{"compound": "dissociative electron attachment to gas-phase MoFCl yielding F⁻ and MoCl", "method": "CCSD(T)//ωB97X-D3(BJ)", "remark": "not checked against measurements", "minimum energy thermochemically required for the reaction at 0 K [eV]": 1.76}
{"compound": "e + Ga(O2CH) → Ga+ + O2CH- + e (ion-pair production, gas phase)", "method": "ωB97M-V//ωB97X-D3(BJ)", "remark": "not checked against measurements", "minimum energy thermochemically required for the reaction at 0 K [eV]": 7.23}
{"compound": "the gas-phase dissociative electron attachment e⁻ + GeMe2(SiH3) → GeMe(SiH3)⁻ + CH3", "method": "ωB97M-V//ωB97X-D3(BJ)", "remark": "not checked against measurements", "minimum energy thermochemically required for the reaction at 0 K [eV]": 0.95}
{"compound": "the gas-phase ion-pair formation e⁻ + Te(SiH3)Cl → Te(SiH3)⁺ + Cl⁻ + e⁻", "method": "r²SCAN-D4//ωB97X-D3(BJ)", "remark": "not checked against measurements", "minimum energy thermochemically required for the reaction at 0 K [eV]": 7.46}
{"compound": "gas-phase dissociative ionization e⁻ + HNsBu2 → CH3CH2CH(CH3)NH⁺ (rearranged) + CH3CHCH2CH3 + 2 e⁻", "system": "parent molecule: di-sec-butylamine", "method": "ωB97M-V//ωB97X-D3(BJ)", "minimum energy thermochemically required for the reaction at 0 K [eV]": 8.10}
{"compound": "gas-phase dissociative ionization e⁻ + n-C3F7I → n-C3F7 + I⁺ + 2 e⁻", "system": "parent molecule: heptafluoro-1-iodopropane", "method": "B2GP-PLYP-D3(BJ)//ωB97X-D3(BJ)", "remark": "this method's mean absolute error is over its lab check's limit", "minimum energy thermochemically required for the reaction at 0 K [eV]": 12.37}
{"compound": "gas-phase DEA channel TaCl4(OSiH3) + e⁻ → TaCl4 + SiH3O⁻", "method": "B2GP-PLYP-D3(BJ)//ωB97X-D3(BJ)", "remark": "not checked against measurements", "minimum energy thermochemically required for the reaction at 0 K [eV]": 1.74}
{"compound": "the gas-phase dissociative electron attachment e⁻ + CoI → Co⁻ + I", "method": "PBE0-D3(BJ)//ωB97X-D3(BJ)", "remark": "not checked against measurements; includes a large, rough spin-orbit shift", "minimum energy thermochemically required for the reaction at 0 K [eV]": 1.91}
{"compound": "gas-phase dissociative ionization e⁻ + CF2=CFCH=CH2 → C2F3 + C2H3⁺ + 2 e⁻", "system": "parent molecule: 1,1,2-trifluoro-1,3-butadiene", "method": "PBE0-D3(BJ)//ωB97X-D3(BJ)", "minimum energy thermochemically required for the reaction at 0 K [eV]": 13.96}
{"compound": "gas-phase dissociative ionization e⁻ + TaF4(OiPr) → TaF3(OiPr)⁺ + F + 2 e⁻", "method": "r²SCAN-D4//ωB97X-D3(BJ)", "remark": "not checked against measurements", "minimum energy thermochemically required for the reaction at 0 K [eV]": 12.46}
{"compound": "gas-phase dissociative ionization e⁻ + WCl5(NEtMe) → WCl5⁺ + NEtMe + 2 e⁻", "method": "r²SCAN-D4//ωB97X-D3(BJ)", "remark": "not checked against measurements", "minimum energy thermochemically required for the reaction at 0 K [eV]": 10.55}
{"compound": "the gas-phase dissociative ionization e⁻ + c-C4F8O → C4F7O⁺ (SMILES F[C]1OC(F)(F)C(F)(F)C1(F)F) + F + 2 e⁻", "system": "parent molecule: octafluorotetrahydrofuran", "method": "PBE0-D3(BJ)//ωB97X-D3(BJ)", "minimum energy thermochemically required for the reaction at 0 K [eV]": 13.32}